{"compound": "Li-In co-doped wurtzite ZnO with 8.33% Li and 8.33% In on the cation sites", "system": "zero external stress, random alloy modelled by one Zn40Li4In4O48 SQS, no domain walls", "method": "DFT-PBEsol", "remark": "not checked against measurements; the gap is narrow, which makes responses unsure", "piezoelectric constant e33 [C/m2]": 1.19, "piezoelectric constant e31 [C/m2]": -0.71, "piezoelectric constant e15 [C/m2]": -0.50, "piezoelectric stress constant e31,f of a clamped thin film [C/m2]": -1.37}
{"compound": "Cd-doped wurtzite ZnS with Cd on 25% of cation sites", "system": "zero external stress, random alloy modelled by one Zn36Cd12S48 SQS, no domain walls", "method": "DFT-PBEsol", "remark": "not checked against measurements", "piezoelectric constant e33 [C/m2]": 0.25, "piezoelectric constant e31 [C/m2]": -0.18, "piezoelectric constant e15 [C/m2]": -0.13, "piezoelectric stress constant e31,f of a clamped thin film [C/m2]": -0.27}